Calculated properties

Formula, Space group, Functional, Result
Zr3TaC2N2, No. 166, DFT-r2SCAN, states at Fermi level with spin-orbit coupling 0.29 per eV per atom; cohesive energy with spin-orbit coupling 7.56 eV/atom
YMg6Zr, No. 123, DFT-r2SCAN, formation energy -0.04 eV/atom